At the r2SCAN level, the Se$_\text{O}$ defect in anatase (TiO$_{2}$) shows a Bader charge of the Se atom in charge state +6 of 2.06 e, a Bader charge of the Se atom in charge state +2 of 0.09 e and a Bader charge of the Se atom in charge state 0 of -0.74 e.
According to r2SCAN, Se on O's site in hexagonal La2O3 [P-3m1] (on the 1a site with 6 La + 6 O neighbours at a mean 2.94 Å) (remark: this charge state isn't settled; may be far off, from a poor partition) has a Bader charge of the Se atom in charge state +6 of 1.88 e and a Bader charge of the Se atom in charge state +2 of -0.23 e.